| Formula | Symmetry | Method | Result |
|---|---|---|---|
| Ta2Au2Ge | P21/m | r²SCAN | formation energy from the elements -0.2 eV per atom |
| cubic Laves phase SrPt₂ | - | r²SCAN | volume per atom 20 Å3/atom |